Calculations on monoclinic CsLiBeBr4 [P2_1/m] with r²SCAN+rVV10 yield a Bader volume averaged over Cs sites of 37.7 Å^3, a Bader volume averaged over Li sites of 4.0 Å^3, a Bader volume averaged over Be sites of 2.1 Å^3 and a Bader volume averaged over Br sites of 38.9 Å^3.
With DFT-r2SCAN, we obtain for trigonal LaY2Rh3 [P-3m1] a Bader volume averaged over La sites of 20.1 Å^3, a Bader volume averaged over Y sites of 14.9 Å^3 and a Bader volume averaged over Rh sites of 25.3 Å^3.
With r²SCAN+rVV10, we obtain for monoclinic C5H6N2S [C2/c] a Bader volume averaged over C sites of 10.2 Å^3, a Bader volume averaged over H sites of 4.7 Å^3, a Bader volume averaged over N sites of 15.3 Å^3 and a Bader volume averaged over S sites of 29.7 Å^3.
Calculations on Fe2MnGe [Fm-3m] with DFT-r2SCAN yield a Bader volume averaged over Fe sites of 11.6 Å^3, a Bader volume averaged over Mn sites of 10.8 Å^3 and a Bader volume averaged over Ge sites of 14.6 Å^3.
With r²SCAN+rVV10, we obtain for triclinic C22H32N2NiO10 [P1] a Bader volume averaged over N sites of 8.5 Å^3, a Bader volume averaged over H sites of 5.2 Å^3, a Bader volume averaged over Ni sites of 9.1 Å^3, a Bader volume averaged over C sites of 8.9 Å^3 and a Bader volume averaged over O sites of 16.1 Å^3.
Calculations on orthorhombic Ca2Ag4Al3 [Cmce] with DFT-r2SCAN yield a Bader volume averaged over Ca sites of 14.3 Å^3, a Bader volume averaged over Ag sites of 26.7 Å^3 and a Bader volume averaged over Al sites of 15.3 Å^3.
Calculations on monoclinic Y3Mg7Pt4 [C2/m] with DFT-r2SCAN yield a Bader volume averaged over Y sites of 17.3 Å^3, a Bader volume averaged over Mg sites of 8.6 Å^3 and a Bader volume averaged over Pt sites of 44.9 Å^3.
Calculations on triclinic CuPH2Se4 [P1] with DFT-r2SCAN yield a Bader volume averaged over Cu sites of 15.7 Å^3, a Bader volume averaged over P sites of 15.9 Å^3, a Bader volume averaged over H sites of 6.6 Å^3 and a Bader volume averaged over Se sites of 30.9 Å^3.
Calculations on cubic Sc4As3 [I-43d] with DFT-r2SCAN yield a Bader volume averaged over Sc sites of 12.0 Å^3 and a Bader volume averaged over As sites of 29.7 Å^3.
Calculations on monoclinic Rb5UO6 [C2/m] with DFT-r2SCAN yield a Bader volume averaged over Rb sites of 26.4 Å^3, a Bader volume averaged over U sites of 14.2 Å^3 and a Bader volume averaged over O sites of 17.1 Å^3.
With DFT-r2SCAN, we obtain for tetragonal BaAg4Al9 [I4/mcm] a Bader volume averaged over Ba sites of 26.8 Å^3, a Bader volume averaged over Ag sites of 24.8 Å^3 and a Bader volume averaged over Al sites of 15.2 Å^3.
Calculations on monoclinic TiTa8Nb2 [C2/m] with DFT-r2SCAN yield a Bader volume averaged over Ti sites of 11.5 Å^3, a Bader volume averaged over Ta sites of 19.0 Å^3 and a Bader volume averaged over Nb sites of 17.1 Å^3.
Calculations on cubic Cs2RbInF6 [Fm-3m] with DFT-r2SCAN yield a Bader volume averaged over Cs sites of 37.3 Å^3, a Bader volume averaged over Rb sites of 23.6 Å^3, a Bader volume averaged over In sites of 10.9 Å^3 and a Bader volume averaged over F sites of 17.1 Å^3.
With DFT-r2SCAN, we obtain for monoclinic Pd8Al2S [C2/m] a Bader volume averaged over Pd sites of 17.2 Å^3, a Bader volume averaged over Al sites of 5.9 Å^3 and a Bader volume averaged over S sites of 13.6 Å^3.
Calculations on tetragonal MgNiRh2 [P4/mmm] with DFT-r2SCAN yield a Bader volume averaged over Mg sites of 4.7 Å^3, a Bader volume averaged over Ni sites of 11.4 Å^3 and a Bader volume averaged over Rh sites of 18.6 Å^3.
Calculations on orthorhombic Ti5Cr [Cmmm] with DFT-r2SCAN yield a Bader volume averaged over Ti sites of 16.0 Å^3 and a Bader volume averaged over Cr sites of 22.1 Å^3.